Compound  Space group  System  Theory  Average volume per atom [Å3/atom]
ZnFeSb  P4/nmm  -  PET-OMat-S (machine-learned potential)  16.7
BeHgZn3S3Te2  Cm  -  r2SCAN  22.8
LaAlSi  I41md  -  r²SCAN+SOC  23.0
ZnIn2TiO6  R3  -  LDA+U  11.2
SrCdOSe  P63mc  -  PBEsol+D3  22.3
Sr2WCO6  P-1  -  HSE06  12.0
In3Al2AsSb4  R3m  at 4.5 GPa  BEEF-vdW  30.3
VRuCu2  P4/mmm  -  MACE-MPA-0 (machine-learned potential)  12.8